Computed values

Si DB backed by three O atoms near the Si₀.₇₅Ge₀.₂₅(110)/SiO₂ interface, Si₀.₇₅Ge₀.₂₅ strained to Si, 4.3 Å into the amorphous SiO2 from interface 2, total charge 0, reaction: Si-H + NH3 → Si-NH2 + H2 / HSE (remark: one path at one site in one model; an end point may not be fully relaxed; may include a change elsewhere in the stack; the path dips below its end; not checked against measurements) / energy of the final configuration relative to an isolated uncharged passivated centre and one NH₃ molecule in vacuum: 0.27 eV